Calculated properties

Q: What does HSE06-D3(BJ)//r2SCAN+rVV10 give for the etch step (*O)3SiF + HF(g) + H2O(g) → (*O)2SiF2 + *OH + H2O(g) (HF breaking the Si-O back bond, with H2O as the proton's relay; biaxially strained by -2%) on hydroxylated α-cristobalite SiO2(101) (4.9 OH/nm², single silanols) (simulation box with 1.57 nm² in-plane area) (remark: not checked against measurements; a better way to the gas may need less)?
A: The desorption energy E_des of the volatile product is 0.69 eV.